Computed values

[transition-state theory on rev-vdW-DF2//r²SCAN+rVV10] clean W(110), reaction HfCp2Me2 → Hf(C5H5)2Me* + Me* (HfCp2Me2 = bis(cyclopentadienyl)dimethylhafnium) at a full inhibitor layer of butylphosphonic acid (bound by BuPO3H2 → PC4H10O3* + ½ H2; 5.4 per nm²), less one molecule per cell,, surface cell area 1.48 nm², p = 10 Pa (remark: not checked against measurements; from a constrained structure, not a true saddle; its electronic state is in doubt; the inhibitors move aside, over an unknown barrier; the reference layer relaxed to a lower form; with estimated vibrations): log10 of the first-order rate constant for reaction of the adsorbed species, in s⁻¹, at 250 °C = -47.3
[LAK on r²SCAN geometries] amorphous InGaZnO4 (a-InGaZnO4), O atom (bonded to 2 In and 1 Zn at 1.97 to 2.10 Å), melt-quench model no. 6, without defects (remark: such values missed their lab check; a learned potential made the glass): ¹⁷O quadrupolar coupling constant C_Q = 3.61 MHz
[LAK on r²SCAN geometries] Si3Ge (P-4m2) with a substitutional Al concentration of 2.5×10²⁰/cm³ (0.694% of Si lattice sites), ordered alloy, periodic array of neutral dopants, site beside 2 Si and 2 Ge, at the undoped r2SCAN lattice, site symmetry mm2, no spin-orbit coupling (remark: not checked against measurements; another form is close in energy, and other methods may prefer it): free-hole density normalized to the dopant density (p/N_dop) = 1
[HSE06] monoclinic (P21/c) HfO2 with N on 6.25% of the anion sites and compensating vacancies on 3.12% of the O sites, stress-free, Hf32O58N4 cell: one third of the trace of the static dielectric tensor at fixed strain = 16.9, lowest principal static dielectric constant at constant strain = 15.0, intermediate principal value of the clamped static dielectric tensor = 17.6, largest principal static dielectric constant at fixed strain = 18.2
[binary-encounter-Bethe (BEB) theory on Hartree-Fock orbitals with an ωB97M-V threshold] gaseous GaMe(OAc), name: (acetato)(methyl)gallium (remark: not checked against measurements): total EI cross section (50 eV) = 11.3 Å², total EI cross section (70 eV) = 12.3 Å², total EI cross section (100 eV) = 12.4 Å², total EI cross section (200 eV) = 10.3 Å², total EI cross section (500 eV) = 6.43 Å², total EI cross section (1000 eV) = 4.03 Å²
[r²SCAN on r²SCAN+rVV10 geometries] H/Si(100)-(2×1) (1 ML, one H per dimer atom), O atom (bonded to 2 Si of the surface) of reacted RuO4 (split into O2Ru (on Si) and 2 × O (on Si)), at a coverage of 0.85/nm² (remark: other products may be lower): ground-state Bader charge of O = -1.64 e, Bader atomic charge q(O) in the core-hole final state, hole charge counted = -0.98 e, change in adsorbate Bader electron population from the ground state to the core-hole state (overestimates electron transfer) = 0.36
[ωB97M(2)//PBE0-D3(BJ)] the gas-phase reaction Al(CH3CH(CH2)CH3)Br2 → Al(CH3CHCH2)Br2 + CH3 (remark: not checked against measurements): enthalpy change for the reaction at 298 K = 338.3 kJ/mol
[CCSD(T)//ωB97X-D3(BJ)] the gas-phase protolysis MoO2Cl2 + N2H4 → MoO2(NH2NH)Cl + HCl (remark: the same calculation in ωB97M-V missed its lab check on transition metals' reaction enthalpies): molar reaction enthalpy ΔrH at T = 298 K = 13.2 kJ/mol